{"formula": "ordered In0.5Ga0.5Se0.75Te0.25", "sg": "Pm, no. 6", "case": "ultrathin sheet, 3-layer-thick film", "xc": "vdW-DF2", "energy of cleavage [J/m2]": 0.17}
{"formula": "Ru2Si", "sg": "Pnma, no. 62", "xc": "r2SCAN", "cell volume per atom [Å³/atom]": 13.0}
{"formula": "Y2Pt2Sn", "sg": "P4/mbm", "xc": "r2SCAN", "heat of formation [eV/atom]": -1.23}
{"formula": "BaLa8Ir4", "sg": "C2/m, no. 12", "xc": "MACE-MPA-0 (machine-learned potential)", "remark": "without LO-TO splitting", "highest-frequency Γ mode without LO–TO splitting [1/cm]": 138}
{"formula": "BaPt2Cd4", "sg": "P4_2/mnm, no. 136", "case": "In_Cd center, 1 of 16 replaced", "xc": "MS-PBEl", "DOS near EF (about ±0.4 eV) [states/eV per atom]": 0.344}
{"formula": "Bi2Pd", "sg": "Fm-3m", "case": "(110) surface, 9.5 Å film", "xc": "r2SCAN", "mean NN distance [Å]": 2.834, "film thickness measured between the outermost atomic centers [Å]": 7.245, "shortest interatomic distance [Å]": 2.772}
{"formula": "IrNi5", "sg": "Amm2, no. 38", "case": "(010) surface plane, film thickness 3.8 Å", "xc": "PBEsol", "work function [eV]": 4.66}
{"formula": "Al3PAs2", "sg": "I-4m2", "case": "neutral H interstitial, 30-atom cell, from the pure elements", "xc": "LDA", "remark": "doubtful: it includes the strain energy of another functional's geometry", "E_f [eV]": 1.71}
{"formula": "Zr5BN4", "sg": "I4/m, no. 87", "case": "V_N^0 center, 30-site supercell", "xc": "HSE06", "DOS near EF (about ±0.4 eV) [states/eV per atom]": 0.233}
{"formula": "Mo3VS4Se4", "sg": "Imm2, no. 44", "xc": "rVV10", "DOS near EF (about ±0.4 eV) [states/eV per atom]": 0.343}
{"formula": "Cd2ZnS3", "sg": "Pmn2_1, no. 31", "case": "(010) surface plane, film thickness 12.1 Å", "xc": "GAM", "ionization potential (IP) [eV]": 6.00}
{"formula": "antifluorite Li2O", "case": "Sn_Li center, 1 of 16 replaced", "xc": "PBEsol", "net μ_spin per cell [μ_B]": 0.969, "highest spin moment of any atom [μ_B]": 0.136}
{"formula": "Hf2NbAg", "sg": "P4/mmm, no. 123", "case": "(110) surface plane, film thickness 9.5 Å", "xc": "PBEsol", "surface energy σ [J/m2]": 1.95}
{"formula": "TiAsS4", "sg": "P2/m, no. 10", "xc": "r2SCAN+D3(BJ)", "DOS near EF (about ±0.2 eV) [states/eV per atom]": 0.329}
{"formula": "GdAu2Si2", "sg": "I4/mmm, no. 139", "case": "(100) surface plane, film thickness 4.2 Å", "xc": "PBEsol", "mean NN distance [Å]": 2.582, "film thickness measured between the outermost atomic centers [Å]": 2.280, "shortest interatomic distance [Å]": 2.478}
{"formula": "Ba2BiTaO6", "sg": "R-3, no. 148", "case": "Na_Ta center, 1 of 4 replaced", "xc": "LDA", "remark": "doubtful: it includes the strain energy of another functional's geometry", "energy of substitution [eV]": 9.76}
{"formula": "AlN", "sg": "P4_2/mnm, no. 136", "case": "In_Al center, 1 of 32 replaced", "xc": "r2SCAN+rVV10", "energy of substitution [eV]": 3.65}
{"formula": "Li2SrAsH", "sg": "Cmcm, no. 63", "xc": "PET-OMAD-S (machine-learned potential)", "B0 [GPa]": 38}
{"formula": "KVS2O8", "sg": "C2/m, no. 12", "case": "Vac_O^0 center (site 3 of 3), 36-atom cell, chemical potentials of the pure elements", "xc": "r2SCAN", "E_f [eV]": 3.23}
{"formula": "Ti2NiP", "sg": "P2_1/m, no. 11", "case": "(001) surface plane, film thickness 12.9 Å", "xc": "r2SCAN", "DOS near EF (about ±0.2 eV) [states/eV per atom]": 0.979}
{"formula": "zinc-blende ZnPo", "case": "Po_Zn^0 center, 32-site supercell", "xc": "r2SCAN", "calculated width of the largest electronic gap close to EF [eV]": 0.410, "calculated energy gap between occupied and unoccupied states [eV]": 0.000}
{"formula": "SrMgH4", "sg": "Cmc21", "case": "La substituting for Sr, 1 in 8", "xc": "HSE06", "energy of substitution [eV]": 0.57}
{"formula": "Mg2TaN3", "sg": "C2/c, no. 15", "case": "(110) surface plane, film thickness 5.0 Å", "xc": "HLE17", "ionization potential (IP) [eV]": 5.39}
{"formula": "BeZn3SeTe3", "sg": "Cm, no. 8", "xc": "r2SCAN", "hole conductivity effective mass (directional harmonic mean) [m0]": 0.350, "G_VRH [GPa]": 28.66, "Hill Young's modulus EH [GPa]": 73.17, "Hill-averaged Poisson ratio": 0.276, "vL (polycrystal) [km/s]": 4.139, "vt (polycrystal) [km/s]": 2.301}